DFT-r2SCAN gives Ta<sub>6</sub>FeSn<sub>2</sub> (space group P-62m, No. 189) a mean Bader basin volume (Ta) of 17.0 Å³, a mean Bader basin volume (Fe) of 15.0 Å³ and a mean Bader basin volume (Sn) of 22.1 Å³.

DFT-r2SCAN gives NiPtCuIn (space group F-43m, No. 216) a colour CIELAB (L*) of 80, a colour CIELAB (a*) of -1, a colour CIELAB (b*) of 3 and a colour CIELAB (C*) of 3.